Formula & Symmetry & Case & Method & Result & experimental value \\
\hline
CsBi2F7 & P-3m1, No. 164 & - & HSE06 hybrid DFT & calculated bandgap 6.39 eV & - \\
Sc3Co & Cmcm & - & DFT-LDA & magnetic moment 0.00 μB/atom & - \\
CuFeF6 & P21/c & - & r2SCAN meta-GGA & maximum local moment m_max 3.81 μ_B; μ_0M 0.35 T; energy advantage of parallel spin alignment over the best alternative arrangement 92 meV per magnetic atom & - \\
ScTaN2 & R-3m & no spin & r2SCAN meta-GGA & formation energy from the elements -1.72 eV atom⁻¹ & - \\
elpasolite K2NaScF6 & - & - & r²SCAN0 & magnetic moment 0.00 μB/atom & - \\
RbTlSe2 & R-3m, No. 166 & - & r²SCAN+rVV10 & formation energy from the elements -0.70 eV atom⁻¹ & - \\
CoGeF8 & Imm2, No. 44 & - & r²SCAN+U & calculated lowest direct bandgap 1.02 eV & - \\
SrBe2As2 & P-3m1, No. 164 & - & DFT (PBE) & average volume per atom 19.2 Å³/atom & - \\
KCd2IO6 & R3, No. 146 & - & r2SCAN meta-GGA & average volume per atom 14.3 Å³/atom & - \\
bis(hydrazine)manganese(II) chloride (MnN4H8Cl2) & C2/m, No. 12 & - & r²SCAN+rVV10 & magnetic moment 0.00 μB/atom & - \\
KMgPO4·H2O & Pmn21 & - & DD-r²SCANH & E_g^dir − E_g (DD-r2SCANH) 0.02 eV & - \\
Ni3Fe2TiO8 & P4_332, No. 212 & - & r²SCAN+U & formation energy from the elements -1.86 eV atom⁻¹ & - \\
As2Te3 & P21/c & - & r²SCAN+rVV10 & formation energy from the elements 0.02 eV atom⁻¹ & As2Te3 (C2/m): formation enthalpy -9 kcal/mol (298 K) \\
Ba8Co6Nb2O23 & P-3m1, No. 164 & - & r²SCAN+U & average volume per atom 13.5 Å³/atom & - \\
NaBeN & Pnma, No. 62 & - & r2SCAN meta-GGA & average volume per atom 10.6 Å³/atom & - \\
rubidium metavanadate (RbVO3) & Pbcm, No. 57 & - & r2SCAN meta-GGA & magnetic moment 0.00 μB/atom & - \\
M-type lutetium tantalate & - & - & HSE06 hybrid DFT & formation energy from the elements -3.35 eV atom⁻¹ & - \\
PdCrCl6 & C2, No. 5 & - & r²SCAN+U+rVV10 & calculated bandgap 0.53 eV & - \\
Cs2LiLuF6 & Fm-3m, No. 225 & - & r2SCAN meta-GGA & density 5.54 g/cm³; energy relative to the most stable decomposition products 26 meV per atom; cohesive energy per atom 4.80 eV atom⁻¹ & - \\
CsLuSe2 & P6_3/mmc, No. 194 & - & r2SCAN meta-GGA & density 6.20 g/cm³; cohesive energy per atom 4.47 eV atom⁻¹ & - \\
LiBe2(BO3)F2 & P1, No. 1 & - & r²SCAN+rVV10 & formation energy from the elements -3.02 eV atom⁻¹ & - \\
ZrCo2B2 & I4/mmm, No. 139 & - & r2SCAN meta-GGA & magnetic moment 0.00 μB/atom & - \\
MgFe2P2 & Pbcm, No. 57 & - & DFT (PBEsol) & formation energy from the elements -0.52 eV atom⁻¹ & - \\
P4Se4 & C2/c & - & r²SCAN+D4 & crystal lattice energy 119.3 kJ/mol & - \\
Lu2VO5 & C2/m & - & r2SCAN meta-GGA & average volume per atom 12.2 Å³/atom & - \\
Sc3Ni4Al2Si2 & Immm, No. 71 & - & DFT (PBE) & formation energy from the elements -0.70 eV atom⁻¹ & - \\
GaGeTe2 & P3m1, No. 156 & - & r²SCAN+D4 & magnetic moment 0.00 μB/atom & - \\
silicon disulfide (SiS2) & P3_121, No. 152 & - & HSE06 hybrid DFT & calculated lowest direct bandgap 3.47 eV & - \\
Ba2Rh3PtP4 & C222, No. 21 & - & r2SCAN meta-GGA & magnetic moment 0.00 μB/atom & - \\
CuCr2TeS2Cl & P41 & - & r2SCAN meta-GGA & formation energy from the elements -0.82 eV atom⁻¹ & - \\
Nb2InB2 & P4/mbm, No. 127 & - & r2SCAN meta-GGA & density 8.13 g/cm³; energy relative to the most stable decomposition products 465 meV per atom; cohesive energy per atom 5.74 eV atom⁻¹; density of states at the Fermi level 0.55 per eV per atom & - \\
Cs2OsO4Br2 & R3m, No. 160 & - & r²SCAN+rVV10 & magnetic moment 0.00 μB/atom & - \\